DFT results

When the reaction O-H* + Ti(NMe2)4 → O-Ti(NMe2)3* + HNMe2 (Ti(NMe2)4 = tetrakis(dimethylamido)titanium) on amorphous TiO2 with 4.1 OH per nm² (1.46 nm² cell, gas at 10 Pa) is calculated with transition-state theory on HSE06-D3(BJ)//r2SCAN+rVV10 (remark: r2SCAN+rVV10 missed its lab check on sticking probabilities; an upper limit; no saddle was found; one patch of a glass that a learned potential made), the log10 of the reaction probability at 250 °C is 0.0.
When the gas-phase ligand exchange CuCl + SiH2Cl2 → CuH + SiHCl3 is calculated with transition-state theory with Eckart tunneling on ωB97M-V//ωB97X-D3(BJ) (remark: not checked against measurements), the decadic logarithm of the fraction of reactive collisions in the infinite-pressure limit at 100 °C is -8.5, the decadic logarithm of the fraction of reactive collisions in the infinite-pressure limit at 200 °C is -7.5, the decadic logarithm of the fraction of reactive collisions in the infinite-pressure limit at 300 °C is -6.9 and the decadic logarithm of the fraction of reactive collisions in the infinite-pressure limit at 400 °C is -6.4.
We ran transition-state theory with Eckart tunneling on ωB97M-V//ωB97X-D3(BJ) on the gas-phase abstraction Ru(acac)2(CO)2 + H → Ru(CH3C(O)CHC(CH2)O)(acac)(CO)2 + H2 (acac: acetylacetonate) (remark: not checked against measurements) and found that its decadic logarithm of the fraction of reactive collisions in the infinite-pressure limit at 100 °C is -6.2, its decadic logarithm of the fraction of reactive collisions in the infinite-pressure limit at 200 °C is -5.5, its decadic logarithm of the fraction of reactive collisions in the infinite-pressure limit at 300 °C is -4.9 and its decadic logarithm of the fraction of reactive collisions in the infinite-pressure limit at 400 °C is -4.5.
When the vapor-phase ligand metathesis of Co(CH2CHCH2)(CO)3 with SiH2Cl2 giving CoCl(CO)3 and SiH2ClCH2CHCH2 is calculated with transition-state theory with Eckart tunneling on ωB97M-V//ωB97X-D3(BJ) (remark: not checked against measurements; needs a change of spin, so may be far slower), the log_10 Pr (reaction probability per collision, triplet path, HPL, 100 °C) is -19.3, the log_10 Pr (reaction probability per collision, triplet path, HPL, 200 °C) is -16.1, the log_10 Pr (reaction probability per collision, triplet path, HPL, 300 °C) is -14.0 and the log_10 Pr (reaction probability per collision, triplet path, HPL, 400 °C) is -12.5.
When the reaction O-H* + HfCl4 → O-HfCl3* + HCl at a full inhibitor layer of bis(dimethylamino)dimethylsilane (bound by SiMe2(NMe2)2 + H* → SiC4H12N* + C2H7N; 3.1 per nm²), less one molecule per cell, on amorphous Ta2O5 surface bearing 4.7 OH groups per nm² (supercell area 1.27 nm², p_gas = 10 Pa) is calculated with transition-state theory on rev-vdW-DF2//r2SCAN+rVV10 (remark: not checked against measurements; one patch of a glass that a learned potential made; other bonds change too; the slab has a lower form; with estimated vibrations), the log10 of the reaction probability at 250 °C is -3.6.
We ran transition-state theory with Eckart tunneling on ωB97M-V//ωB97X-D3(BJ) on the gas-phase reaction MoOF4 + SiH3OH → MoO(OSiH3)F3 + HF (second reactant: a molecular model of a lone silanol, in its smallest model; surface modeled: silica) (remark: not checked against measurements) and found that its decadic logarithm of the fraction of reactive collisions in the infinite-pressure limit at 100 °C is -7.0, its decadic logarithm of the fraction of reactive collisions in the infinite-pressure limit at 200 °C is -6.6, its decadic logarithm of the fraction of reactive collisions in the infinite-pressure limit at 300 °C is -6.3 and its decadic logarithm of the fraction of reactive collisions in the infinite-pressure limit at 400 °C is -6.1.
When the reaction Ru(PhEt)(Et-chd) → Ru(Et-chd)* + PhEt* (Ru(PhEt)(Et-chd) = (1-ethyl-1,4-cyclohexadiene)(ethylbenzene)ruthenium) on bare Pt(111) (1.07 nm² cell, gas at 10 Pa) is calculated with transition-state theory on rev-vdW-DF2//r2SCAN+rVV10 (remark: this method missed its lab check on sticking probabilities; a higher saddle may lie on the way; an upper limit; its electronic state is in doubt; no saddle was found), the log10 of the reaction probability at 250 °C is 0.0.
We ran transition-state theory on optB88-vdW//r2SCAN+rVV10 on the reaction [C4H7O]* + Mo(PhEt)2 → [C4H7O]Mo(PhEt)* + PhEt (Mo(PhEt)2 = bis(ethylbenzene)molybdenum) at a full inhibitor layer of butanal (bound by butanal → C4H7O* + ½ H2; 5.6 per nm²) on bare (100) face of TiN (supercell area 1.78 nm², p_gas = 10 Pa) (remark: not checked against measurements; a higher saddle may lie on the way; from a constrained structure, not a true saddle; with estimated vibrations) and found that its log10 of the reaction probability at 250 °C is -42.5.
When the reaction [C4H10N]* + MoCl5 → Cl* + [C4H10N]MoCl4 at a full inhibitor layer of butylamine (bound by BuNH2 → C4H10N* + ½ H2; 6.1 per nm²) on bare W(110) surface (supercell area 1.48 nm², p_gas = 10 Pa) is calculated with transition-state theory on optB88-vdW//r2SCAN+rVV10 (remark: not checked against measurements; each molecule is taken to wait as the bound ion; from a constrained structure, not a true saddle; the top may be a constrained point on the way into the layer; with estimated vibrations), the log10 of the reaction probability at 400 °C is -9.5.
We ran transition-state theory with Eckart tunneling on ωB97M-V//ωB97X-D3(BJ) on the gas-phase reaction Si(CH3)3(OCH3) + cyclo[OSiH2OSiH2OSiH2] → Si(CH3)3(OSiH2OSiH2OSiH2OCH3) (second reactant: a molecular model of a siloxane ring of three Si; surface modeled: silica) (remark: not checked against measurements) and found that its decadic logarithm of the fraction of reactive collisions in the infinite-pressure limit at 100 °C is -20.2, its decadic logarithm of the fraction of reactive collisions in the infinite-pressure limit at 200 °C is -17.4, its decadic logarithm of the fraction of reactive collisions in the infinite-pressure limit at 300 °C is -15.6 and its decadic logarithm of the fraction of reactive collisions in the infinite-pressure limit at 400 °C is -14.2.
We ran transition-state theory on optB88-vdW//r2SCAN+rVV10 on the reaction OH* + BuPO3H2 → O2P(OH)Bu* + H2O (BuPO3H2 = butylphosphonic acid) on native cobalt oxide, modelled as wurtzite CoO(0001) with 5.7 bridging OH/nm² (supercell area 1.40 nm², p_gas = 10 Pa) (remark: r2SCAN+rVV10 missed its lab check on sticking probabilities; an upper limit; no saddle was found; this method nearly closes the oxide's gap; with estimated vibrations) and found that its log10 of the reaction probability at 250 °C is 0.0.
We ran transition-state theory with Eckart tunneling on ωB97M-V//ωB97X-D3(BJ) on the gas-phase oxidative addition Rh(CH2CHCH2)(CO)2 + NH3 → RhH(CH2CHCH2)(NH2)(CO)2 (remark: this method missed its lab check on rates; may be far slower at low pressure) and found that its decadic logarithm of the fraction of reactive collisions in the infinite-pressure limit at 100 °C is -28.6, its decadic logarithm of the fraction of reactive collisions in the infinite-pressure limit at 200 °C is -23.5, its decadic logarithm of the fraction of reactive collisions in the infinite-pressure limit at 300 °C is -20.1 and its decadic logarithm of the fraction of reactive collisions in the infinite-pressure limit at 400 °C is -17.7.
We ran transition-state theory on rev-vdW-DF2//r2SCAN+rVV10 on the reaction SiH3(NiPr2) → SiH2(NiPr2)* + H* (SiH3(NiPr2) = (diisopropylamino)silane) on bare Cu(111) surface (supercell area 0.88 nm², p_gas = 10 Pa) (remark: this method missed its lab check on sticking probabilities; no saddle was found) and found that its log10 of the reaction probability at 250 °C is 0.0.
We ran transition-state theory with Eckart tunneling on ωB97M-V//ωB97X-D3(BJ) on the gas-phase protolysis IrCp(CO)2 + N2H4 → Ir(NH2NH)(CO)2 + CpH (remark: this method missed its lab check on rates) and found that its decadic logarithm of the fraction of reactive collisions in the infinite-pressure limit at 100 °C is -21.9, its decadic logarithm of the fraction of reactive collisions in the infinite-pressure limit at 200 °C is -18.4, its decadic logarithm of the fraction of reactive collisions in the infinite-pressure limit at 300 °C is -16.1 and its decadic logarithm of the fraction of reactive collisions in the infinite-pressure limit at 400 °C is -14.4.
When the reaction O-H* + Ru(EtCp)2 → O-Ru(EtCp)* + EtCpH (Ru(EtCp)2 = bis(ethylcyclopentadienyl)ruthenium) at a full inhibitor layer of butylphosphonic acid (bound by BuPO3H2 + OH* → PC4H10O3* + H2O; 1.4 per nm²) on amorphous WO3 with an OH density of 4.1 nm⁻², as a model of native W oxide (supercell area 1.46 nm², p_gas = 10 Pa) is calculated with transition-state theory on HSE06-D3(BJ)//r2SCAN+rVV10 (remark: not checked against measurements; an upper limit; from a constrained structure, not a true saddle; one patch of a glass that a learned potential made; with estimated vibrations), the log10 of the reaction probability at 250 °C is -10.7.
When the gas-phase reaction MoOCl4 + B(OH)(OSiH3)2 → Mo(OB(OSiH3)2)(OH)Cl4 (second reactant: a molecular model of boron's hydroxyl; surface modeled: silica) is calculated with transition-state theory with Eckart tunneling on ωB97M-V//ωB97X-D3(BJ) (ωB97X-V for some structures) (remark: not checked against measurements), the decadic logarithm of the fraction of reactive collisions in the infinite-pressure limit at 100 °C is -23.4, the decadic logarithm of the fraction of reactive collisions in the infinite-pressure limit at 200 °C is -19.9, the decadic logarithm of the fraction of reactive collisions in the infinite-pressure limit at 300 °C is -17.6 and the decadic logarithm of the fraction of reactive collisions in the infinite-pressure limit at 400 °C is -16.0.